DFT results

HSE06 hybrid DFT gives HfSH2 in R3m, #160 a calculated bandgap of 1.0 eV.
DFT (PBEsol) predicts that V2Si in I4/mcm has an average volume per atom of 13 Å^3/atom.
rigid-ion Morse (force field) predicts that SrTiSi2O7 in Cmcm, #63 has an average volume per atom of 12 Å^3/atom.
DFT (PBEsol) predicts that RbMgAgTe2 in I-4m2, #119 has an electron effective mass m* of 0.16 m_e.
HSE06 hybrid DFT predicts that ordered Ga0.8Al0.2P0.4As0.6 in R3m, #160 ((0001)-plane biaxial strain: +1.5%) has a relative change in the (0001) interplanar spacing of -0.645 %.
HSE06 hybrid DFT gives LaCu3 in R-3m, #166 (same cell size and shape as SrCu3) a calculated bandgap of 0.0 eV.
B3LYP gives SrPbTe2 in R-3m, #166 (same cell size and shape as SrCaTe2) a calculated smallest direct gap of 2.589 eV.
PET-OMat-S (machine-learned potential) predicts that Ba6Te2S3Se in C2 has an average volume per atom of 38 Å^3/atom.
MACE-MPA-0 (machine-learned potential) predicts that CaAs2O6 in P-31m has a formation energy of -1.9 eV/atom.
SCAN+rVV10 gives Si2Ge3C in Imm2, #44 (+0.75% shear, axes [010] and [100]) an average DOS within approximately ±0.2 eV of the Fermi level of 0.026 states/eV per atom, a strain energy of 0.192 meV per atom and a shear stress τ of 0.459 GPa.
r2SCAN meta-GGA predicts that HfV3P2 in I4mm, #107 ((110)-plane biaxial strain: -1.5%) has an average volume per atom of 14 Å^3/atom.
BEEF-vdW gives ordered Y2S2Te0.5Se0.5 in C2/m, #12 a formation energy of -2.0 eV/atom.
r2SCAN meta-GGA gives Si5C3 in R3m, #160 an average DOS within approximately ±0.2 eV of the Fermi level of 0.152 states/eV per atom.
PBEsol on HSE06 bands + spin-orbit coupling gives ZrAuAl in F-43m, #216 a direction-averaged μe at 300 K of 467.0 cm² V⁻¹ s⁻¹, an average electron mobility in the strained plane at 300 K of 467.0 cm² V⁻¹ s⁻¹, an electron mobility perpendicular to the strained plane at 300 K of 467.0 cm² V⁻¹ s⁻¹, an orientation-averaged mobility of holes at 300 K of 766.9 cm² V⁻¹ s⁻¹, an average μh in the strain plane at 300 K of 766.9 cm² V⁻¹ s⁻¹ and a mobility of holes along the normal to the strained plane at T = 300 K of 766.9 cm² V⁻¹ s⁻¹.
r2SCAN+D3(BJ) predicts that InGa5Se5S in Cm, #8 has a hole effective mass (harmonic mean over directions) of 0.323 m_e.
DFT (PBEsol) predicts that MgAg2SiS4 in P-42m, #111 (remark: without LO-TO splitting) has a highest phonon wavenumber at q = 0 (without LO–TO splitting) of 490 1/cm.
WC predicts that Fe5Sn in P-3m1, #164 has an average DOS within approximately ±0.2 eV of the Fermi level of 0.779 states/eV per atom, a spin polarization P close to the Fermi level of -28.07 % and a largest atomic spin magnetic moment of 2.513 μB.
DFT (PBEsol) gives RbCaSbI6 in P312, #149 (remark: without LO-TO splitting) a highest phonon wavenumber at q = 0 (without LO–TO splitting) of 190 1/cm.
HSE06 hybrid DFT gives BaPb2MgO in P4/mmm, #123 a single-crystal elastic constant C33 of 125.0 GPa, a single-crystal elastic constant C44 of 15.17 GPa, an isotropic Poisson ratio (VRH) of 0.277, a longitudinal sound speed in the polycrystalline material of 3.246 km/s, an aggregate shear-wave velocity VS of 1.802 km/s and a θD^el of 198.7 K.
HSE06 hybrid DFT predicts that CuPt4 in I4/m (-0.8% biaxial strain in the (001) plane) has an average DOS within approximately ±0.2 eV of the Fermi level of 0.726 states/eV per atom, a strain energy of 1.155 meV per atom and an average in-plane stress (tensile positive) of -1.227 GPa.
PET-OMat-S (machine-learned potential) gives Al2SSe2 in I4_1md, #109 (remark: without LO-TO splitting) a highest phonon wavenumber at q = 0 (without LO–TO splitting) of 482 1/cm.
PBEsol+D3(BJ) gives CsMgN3O6 in R3 a calculated smallest direct gap of 2.669 eV.
DFT (PBEsol) predicts that Hf2SnGeO8 in Cmm2 has a formation energy of -2.6 eV/atom.
DFT-LDA predicts that InAsO3 in R3m has a calculated smallest direct gap of 2.925 eV.